transition-state theory on HSE06-D3(BJ)//r²SCAN+rVV10 gives the reaction N-H* + HfCl4 → N-HfCl3* + HCl on low-cristobalite SiO2(101) carrying 4.9 surface-bound NH2 species per nm² (1.63 nm² periodic slab, gas held at 10 Pa) (remark: not checked against measurements; the slab has a lower form; the surface is metastable, as it has a lower form) an Arrhenius desorption energy E_des of the gaseous product, T = 250 °C of 0.24 eV and a log10 of the rate coefficient for desorption of the gaseous product in s⁻¹ at 250 °C of 12.9.

transition-state theory on optB88-vdW//r²SCAN+rVV10 predicts that the reaction C5H13O3Si* + H* → C5H14O3Si at a full inhibitor layer of trimethoxy(propyl)silane (bound by Si(nPr)(OMe)3 + H* → SiC5H13O2* + CH4O; 2.5 per nm²) on a-HfO2 (6.7 OH/nm²) (A = 1.19 nm² per cell) (remark: r2SCAN+rVV10 missed its lab check on layers' densities and losses; one patch of a glass that a learned potential made) has an Arrhenius desorption energy E_des of the gaseous product, T = 250 °C of 1.16 eV and a log10 of the rate coefficient for desorption of the gaseous product in s⁻¹ at 250 °C of 8.8.

transition-state theory on r²SCAN+rVV10 gives the reaction O-H* + AlMe3 → O-AlMe2* + CH4 (AlMe3 = trimethylaluminium) at a full inhibitor layer of acetic acid (bound by AcOH + OH* → C2H3O2* + H2O; 5.4 per nm²), less one molecule per cell, on amorphous Al2O3 with 7.2 OH per nm² (1.11 nm² cell, gas at 10 Pa) (remark: not checked against measurements; one patch of a glass that a learned potential made; the reference layer relaxed to a lower form; the slab has a lower form; with estimated vibrations) an Arrhenius desorption energy E_des of the gaseous product, T = 250 °C of 0.02 eV, a log10(A_des / s⁻¹) for the gaseous product at 250 °C of 13.1 and a log10 of the rate coefficient for desorption of the gaseous product in s⁻¹ at 250 °C of 12.9.

transition-state theory on rev-vdW-DF2//r²SCAN+rVV10 predicts that the reaction Mo(MeCp)(CO)2(NO) → Mo(MeCp)(CO)(NO)* + CO (Mo(MeCp)(CO)2(NO) = dicarbonyl(methylcyclopentadienyl)(nitrosyl)molybdenum) on a-Si3N4 slab terminated by NH2 (4.3 nm⁻²) and NH (4.3 nm⁻²) (1.16 nm² periodic slab, gas held at 10 Pa) (remark: not checked against measurements; its edge-sharing tetrahedra may be unusually reactive; one patch of a glass that a learned potential made; the slab has a lower form) has an Arrhenius desorption energy E_des of the gaseous product, T = 250 °C of 0.08 eV and a log10 of the rate coefficient for desorption of the gaseous product in s⁻¹ at 250 °C of 13.0.